First-principles data

tetragonal O$_8$PaV$_2$Y (space group I-4m2) | r2SCAN | yttrium 4d occupation number per atom: 1.1 | mean energy of the filled yttrium 4d states measured from the valence band edge: -5.92 eV | protactinium 6d occupation number per atom: 1.5 | mean energy of the filled protactinium 6d states measured from the valence band edge: -6.15 eV | protactinium 5f occupation number per atom: 1.5 | mean energy of the filled protactinium 5f states measured from the valence band edge: -4.38 eV